First-principles data

At the HSE06 level, a neutral H interstitial defect in ordered Ga0.125Al0.875P0.875As0.125 (Cm, no. 8) (32-atom supercell) shows a computed largest gap near EF of 1.284 eV and a computed ε(lowest unoccupied) − ε(highest occupied) of 0.000 eV.